{"formula": "monoclinic CsF2HO6S2", "sg": "C2/c", "xc": "r2SCAN", "remark": "has imaginary modes", "most imaginary phonon frequency [cm-1]": -299, "highest phonon frequency [cm-1]": 1511, "highest longitudinal phonon frequency at gamma [cm-1]": 1511}
{"formula": "trigonal GeS7Sb4", "sg": "P-3m1", "xc": "r2SCAN+rVV10", "remark": "has imaginary modes", "most imaginary phonon frequency [cm-1]": -90, "highest phonon frequency [cm-1]": 292}
{"formula": "tetragonal AuOTeY", "sg": "P4/nmm", "xc": "r2SCAN", "remark": "has imaginary modes", "most imaginary phonon frequency [cm-1]": -46, "highest phonon frequency [cm-1]": 551, "highest longitudinal phonon frequency at gamma [cm-1]": 533}
{"formula": "cubic O6SbSr2Y", "sg": "Fm-3m", "xc": "r2SCAN", "remark": "has imaginary modes", "most imaginary phonon frequency [cm-1]": -170, "highest phonon frequency [cm-1]": 819}
{"formula": "hexagonal ZrNiGa intermetallic", "sg": "P-62m", "xc": "r2SCAN", "remark": "has imaginary modes", "most imaginary phonon frequency [cm-1]": -49, "highest phonon frequency [cm-1]": 275}
{"formula": "hexagonal AgRhSe2 (silver rhodium selenide)", "sg": "P6_3/mmc", "xc": "r2SCAN", "remark": "has imaginary modes", "most imaginary phonon frequency [cm-1]": -35, "highest phonon frequency [cm-1]": 274, "highest longitudinal phonon frequency at gamma [cm-1]": 274}
{"formula": "trigonal hafnium molybdate", "sg": "P-3m1", "xc": "r2SCAN+rVV10", "remark": "has imaginary modes", "most imaginary phonon frequency [cm-1]": -20, "highest phonon frequency [cm-1]": 1032}
{"formula": "rhombohedral gallium(III) phosphate", "sg": "R-3", "xc": "r2SCAN", "remark": "has imaginary modes", "most imaginary phonon frequency [cm-1]": -31, "highest phonon frequency [cm-1]": 1275, "highest longitudinal phonon frequency at gamma [cm-1]": 1252}
{"formula": "In(SeO3)F", "sg": "P21/m", "xc": "r2SCAN", "remark": "has imaginary modes", "most imaginary phonon frequency [cm-1]": -47, "highest phonon frequency [cm-1]": 879, "highest longitudinal phonon frequency at gamma [cm-1]": 879}
{"formula": "tetragonal LiGdCr2O8 (lithium gadolinium chromium oxide)", "sg": "I-4m2", "xc": "r2SCAN", "remark": "has imaginary modes", "most imaginary phonon frequency [cm-1]": -91, "highest phonon frequency [cm-1]": 1023, "highest longitudinal phonon frequency at gamma [cm-1]": 1013}
{"formula": "orthorhombic BiMgO3 (bismuth magnesium oxide)", "sg": "Pnma", "xc": "r2SCAN", "remark": "has imaginary modes", "most imaginary phonon frequency [cm-1]": -462}
{"formula": "orthorhombic Ba2Ti5O9 (barium titanium oxide)", "sg": "Pmm2", "xc": "r2SCAN+U", "remark": "has imaginary modes", "most imaginary phonon frequency [cm-1]": -393}
{"formula": "tetragonal As2BiMnO8", "sg": "I-4m2", "xc": "r2SCAN+U", "remark": "has imaginary modes", "most imaginary phonon frequency [cm-1]": -86}
{"formula": "K2NiF4-type rubidium tetrachlorocadmate", "xc": "r2SCAN+rVV10", "remark": "has imaginary modes", "most imaginary phonon frequency [cm-1]": -25, "highest phonon frequency [cm-1]": 303, "highest longitudinal phonon frequency at gamma [cm-1]": 293}
{"formula": "monoclinic Sr2BiRhO6 (strontium bismuth rhodium oxide)", "sg": "C2/m", "xc": "r2SCAN", "remark": "has imaginary modes", "most imaginary phonon frequency [cm-1]": -75}
{"formula": "monoclinic As2S4Sr", "sg": "Cc", "xc": "r2SCAN+rVV10", "remark": "has imaginary modes", "most imaginary phonon frequency [cm-1]": -20, "highest phonon frequency [cm-1]": 402, "highest longitudinal phonon frequency at gamma [cm-1]": 402}
{"formula": "K3PdH3", "sg": "P42/mnm", "xc": "r2SCAN", "remark": "has imaginary modes", "most imaginary phonon frequency [cm-1]": -131, "highest phonon frequency [cm-1]": 1789}
{"formula": "cubic Zr6Ni7Al16 intermetallic", "sg": "Fm-3m", "xc": "r2SCAN", "remark": "has imaginary modes", "most imaginary phonon frequency [cm-1]": -20, "highest phonon frequency [cm-1]": 404}
{"formula": "orthorhombic Bi5Nb3O15 (bismuth niobium oxide)", "sg": "Pnc2", "xc": "r2SCAN+rVV10", "remark": "has imaginary modes", "most imaginary phonon frequency [cm-1]": -133, "highest phonon frequency [cm-1]": 925}
{"formula": "rhombohedral As2SnTe4", "sg": "R-3m", "xc": "r2SCAN+rVV10", "remark": "has imaginary modes", "most imaginary phonon frequency [cm-1]": -51, "highest phonon frequency [cm-1]": 188}
{"formula": "Ag3FeF7", "sg": "Cmmm", "xc": "r2SCAN+U", "remark": "has imaginary modes", "most imaginary phonon frequency [cm-1]": -53}
{"formula": "orthorhombic AgCuZrS3 (silver copper zirconium sulfide)", "sg": "Cmcm", "xc": "r2SCAN", "remark": "has imaginary modes", "most imaginary phonon frequency [cm-1]": -26, "highest phonon frequency [cm-1]": 340, "highest longitudinal phonon frequency at gamma [cm-1]": 334}
{"formula": "trigonal O6RhSbSr", "sg": "P312", "xc": "r2SCAN", "remark": "has imaginary modes", "most imaginary phonon frequency [cm-1]": -48}
{"formula": "orthorhombic gadolinium titanate", "sg": "Cmc2_1", "xc": "r2SCAN", "remark": "has imaginary modes", "most imaginary phonon frequency [cm-1]": -77, "highest phonon frequency [cm-1]": 885, "highest longitudinal phonon frequency at gamma [cm-1]": 885}